First-principles data

the second transition state in the aqueous cleavage of the Si-H bond of Si(SiH3)(SnH3)(OH)-H (a cluster model of SiGeSn) by OH⁻ (3 further explicit waters, etchant at 1 mol/L, associative path; at this point: Si-H breaks) was studied in ωB97M-V/SMD//B3LYP-D4, where its intrinsic atomic orbital charge on the central Si equals 1.02 e and its intrinsic atomic orbital charge on the leaving H equals -0.64 e.

Within DFT-HSE06, vacancy–impurity complex O_B–V_N in 2D h-BN (free-standing monolayer) (remark: the same atoms are lower as another defect; such sites, shapes and spins missed their lab check) is found to have a net spin moment (charge +1) of 1 μB, a distance from the O atom to its nearest neighbour, N (charge +1) of 1.35 Å, a Bader charge of the O atom (charge +1) of -0.32 e, a net spin moment (charge 0) of 0.0 μB, a distance from the O atom to its nearest neighbour, N (charge 0) of 1.41 Å and a Bader charge of the O atom (charge 0) of -0.40 e.

An O atom (bonded to 2 In and 2 Zn; 3.83 Å from the defect) at interstitial H (charge -1; as H on metal; nearest metals Zn at 1.7 Å, In at 1.8 Å, In at 3.1 Å, Zn at 3.1 Å and In at 3.3 Å) in In-Zn-O in the amorphous phase (In:Zn at. ratio 1:1) was studied in DFT-r2SCAN (remark: such values missed their lab check; a learned potential made the glass; usually not the lowest form at this charge; includes a lasting rearrangement of the glass), where its quadrupole coupling C_Q of ¹⁷O equals 2.60 MHz and its field-gradient asymmetry η equals 0.41.

Within r²SCAN+rVV10, Hf0.5Zr0.5O2 + 12.5 at.% Lu + 12.5 at.% Nb (cation basis), orthorhombic Pbca, antipolar (0 GPa, Hf12Zr12Lu4Nb4O64 quasirandom supercell, single configuration) is found to have an effective coordination number of Lu of 6.8, a mean bond length of Lu of 2.225 Å, an effective coordination number of Hf of 6.8, a mean bond length of Hf of 2.135 Å, an effective coordination number of Zr of 6.8 and a mean bond length of Zr of 2.146 Å.

CH3O(a) → HCHO(a) + H(a) on the Mo(111) facet was studied in harmonic transition-state theory on rev-vdW-DF2 (remark: this method missed its lab check on barriers), where its log10 of the forward rate constant in s⁻¹ (200 °C) equals 7.1, its log10 of the forward rate constant in s⁻¹ (300 °C) equals 7.9, its log10 of the forward rate constant in s⁻¹ (400 °C) equals 8.6 and its log10 of the backward rate constant in s⁻¹ (300 °C, per site at unit coverages) equals 6.0.

Within rev-vdW-DF2//r²SCAN+rVV10, the reaction Zn* + WCl6(g) → [1 W in Zn's place, with 4 Cl adsorbed]* + ZnCl2(g) at a top Zn atom (originally bonded to 3 O) on ZnO(10-10) (wurtzite, P6_3mc, bare surface) (1.34 nm² slab cell) (remark: not checked against measurements; a state may be metastable) is found to have a reaction energy of the conversion of -5.30 eV.

the post-reactive complex for In(CH3)3 + Zn(C2H5)2 → In(C2H5)(CH3)2 + Zn(C2H5)(CH3) (ligand exchange, gas phase) (spin multiplicity 1) was studied in ωB97M-V//ωB97X-D3(BJ) (remark: not checked against measurements), where its enthalpy at 298 K relative to the separated reactants equals -33.4 kJ/mol.

Within transition-state theory on r²SCAN+rVV10, bis(ethylcyclopentadienyl)ruthenium adsorbed on amorphous HfO2 with 6.7 OH/nm² (surface cell area 1.19 nm², p = 10 Pa) (remark: not checked against measurements; crowded by its periodic images; one patch of a glass that a learned potential made) is found to have a log10 of the equilibrium fractional coverage by the intact molecule, ignoring reactions (250 °C) of -1.1.